Simulation summary

Crystal  System  Theory  Remark  Gibbs energy rise at 25 °C (between the two points that set ωB97M-V's barrier) [kJ/mol]
the aqueous cleavage of the B-O bond of B(OH)F-OSi(OH)3 (a cluster model of borosilicate glass) by H2F3⁻  3 further explicit waters, etchant at 1 mol/L, associative path  B3LYP-D4/C-PCM  this method missed its lab check; rough, as its top isn't a saddle  46.6
the aqueous cleavage of the Ti-O bond of Ti(OH)F2-OTi(OH)3 (a cluster model of TiO2) by H2O2 (keeping its O-O bond)  3 further explicit waters, etchant at 1 mol/L, a path on which the metal first binds the new group  B3LYP-D4/C-PCM  this method missed its lab check; the metal has fewer neighbors than in many solids, so may react far more easily than its film; the metal may hold too few waters; ωB97M-V's barriers on metals are below measured ones; forms with a further bridge, which can be much lower, were left out  44.5
the aqueous cleavage of the Si-O bond of Si(CH2CH2CF3)(OH)2-OSiH3 (a cluster model of a low-k film or a silane's monolayer) by H3PO4  3 further explicit waters, etchant at 1 mol/L, associative path  B3LYP-D4/C-PCM  this method missed its lab check; a lower path may exist  88.9
oxidation of the Si–H bond in the silicon cluster model SiH(SiH3)2–H by aqueous HOCl  oxidation by a one-step mechanism, 1 mol dm⁻³ etchant, 3 explicit water molecules added  B3LYP-D4/C-PCM  this method missed its lab check; only the oxidant's O transfer was searched, and its Cl transfer may be much faster  112.3
joint HF–H3PO4 attack on the Si-O bond of Si(OH)2F-OH in water  with 3 extra water molecules treated explicitly, 1 mol L⁻¹ preassembled etchant, via an associative pathway  B3LYP-D4/C-PCM  this method missed its lab check  36.3
the aqueous cleavage of the Si-O bond of SiH(CH3)2-OSiH3 (a cluster model of a silylated oxide or low-k film) by H3PO4  3 further explicit waters, etchant at 1 mol/L, direct path with no adduct  B3LYP-D4/C-PCM  this method missed its lab check  96.3
the aqueous cleavage of the Si-N bond of Si(NHSiH3)2(NH2)-NHSiH3 (a cluster model of silicon nitride) by HF2⁻ with NH4⁺  3 further explicit waters, etchant at 1 mol/L, its parts already together, associative path  B3LYP-D4/C-PCM  this method missed its lab check; probably overstates the barrier, as another protonated group would leave first; ωB97M-V's Si-N barriers are far below those from measured etch rates  41.5
the aqueous cleavage of the Si-N bond of Si(NH2)2F-N(SiH3)2 (a cluster model of silicon nitride) by HO2⁻ (keeping its O-O bond)  3 further explicit waters, etchant at 1 mol/L, associative path  B3LYP-D4/C-PCM  this method missed its lab check; probably overstates the barrier, as another protonated group would leave first; ωB97M-V's Si-N barriers are far below those from measured etch rates  73.5